Task: estimate the r²SCAN result for the (11-20) surface of rhombohedral barium palladium germanide (Ba2PdGe) (space group R3m, #160) (9.0-Å-thick slab).
Answer: density of states N(E) averaged over approximately EF ± 0.2 eV 0.781 states/eV per atom

Task: estimate the LDA result for the (101) surface of tetragonal cobalt digermanide (space group I4/mcm, #140) (9.4-Å-thick slab).
Answer: density of states N(E) averaged over approximately EF ± 0.2 eV 0.624 states/eV per atom

Task: estimate the GGA-PBEsol result for I substituting for Se (site 3 of 4) in Pb2SnSe3 (space group P2/m) (1 in 12).
Answer: a 6.109 Å, unit cell dimension b 6.089 Å, lattice parameter c 9.582 Å, average distance from the dopant site to its 6 nearest neighbors 3.242 Å and lattice volume change on a per-atom basis 2.724 %

Task: estimate the HISS+SOC result for the (11-20) surface of CdZn3S2Te2 (space group P3m1) (6.2 Å film).
Answer: E_vac − E_VBM 6.15 eV

Q: What does HISS give for the (10-10) surface of hexagonal Y2Ir3Ga intermetallic (space group P6_3/mmc, #194) (9.5-Å-thick slab) (remark: doubtful: it includes the strain energy of another functional's geometry)?
A: The surface energy per unit area is 2.05 J m-2.

Q: What does r²SCAN give for Mn3Si4 (space group I4/mmm)?
A: The density of states N(E) averaged over approximately EF ± 0.2 eV is 0.388 states/eV per atom, the spin polarization near the Fermi level is -71.84 % and the largest single-site spin moment (m_max) is 0.879 Bohr magnetons.

Task: estimate the MACE-MPA-0 (machine-learned potential) result for a neutral vacancy on the Ga sublattice (site 2 of 4) in triclinic In4Ga4As3Sb5 (space group P1, #1) (32-atom simulation cell, with respect to the elemental phases).
Answer: formation energy E_f 1.46 eV

Task: estimate the r²SCAN result for a neutral vacancy on the Zn sublattice (site 1 of 3) in orthorhombic Sr4PdZn3 intermetallic (space group Pmm2, #25) (32-atom simulation cell, with respect to the elemental phases).
Answer: formation energy E_f 0.76 eV

Q: What does HSE06 give for the (010) surface of LaNiO3 (space group C2/c) (5.4 Å film)?
A: The largest single-site spin moment (m_max) is 0.940 Bohr magnetons.

Task: estimate the HSE06 result for a neutral vacancy on the Ti sublattice (site 1 of 2) in orthorhombic titanium vanadium molybdenum nitride (Ti2VMo5N4) (space group Pmm2, #25) (24-atom simulation cell, with respect to the elemental phases) (remark: doubtful: it includes the strain energy of another functional's geometry).
Answer: formation energy E_f 3.86 eV

Q: What does HSE06 give for a C-on-N substitution (3-fold site) in a sheet of ditungsten trinitride (1 in every 21 substituted) (remark: doubtful: the cell isn't fully relaxed)?
A: The WF is 7.36 eV.

Q: What does GGA-PBEsol give for In2Al3N5 (space group R3m)?
A: The calculated largest gap near EF is 0.962 eV and the calculated energy gap between occupied and unoccupied states is 0.962 eV.

When BaSnO3 (Pm-3m) is measured, the electron affinity is 3.91 eV.
Task: estimate the r²SCAN result for the (11-20) surface of BaSnO3 (space group R-3) (5.7 Å film).
Answer: electron affinity (EA) 2.60 eV

Q: What does r²SCAN give for orthorhombic Ta5Nb4 intermetallic (space group Fmmm, #69)?
A: The average volume per atom is 18.0 Å^3/atom.

Q: What does PBEsol+U give for HfVSn2O8 (space group Immm)?
A: The largest single-site spin moment (m_max) is 1.022 Bohr magnetons and the mixing energy relative to VSnO4 and HfSnO4 in the Cmmm structure is 20.26 meV/atom.

Task: estimate the vdW-DF2 result for the (11-20) surface of rhombohedral Ga5N2PAs2 (space group R3m, #160) (7.3-Å-thick slab) (remark: doubtful: it includes the strain energy of another functional's geometry).
Answer: surface energy per unit area 0.16 J m-2